According to DFT-r2SCAN, an O atom (of a hydroxyl; neighbours Ga at 1.92 Å (which has 4 O), In at 2.21 Å (6 O), Zn at 2.29 Å (5 O); H at 0.982 Å; 0.98 Å from the defect) at interstitial H (charge +1; as a hydroxyl; nearest metals Zn at 2.2 Å, Ga at 2.3 Å, In at 2.4 Å, In at 2.6 Å and Zn at 2.7 Å) in InGaZnO<sub>4</sub> (amorphous) (remark: such values missed their lab check; a learned potential made the glass) has a nuclear quadrupole coupling constant C_Q of ¹⁷O of -5.02 MHz and an EFG asymmetry parameter η of 0.63.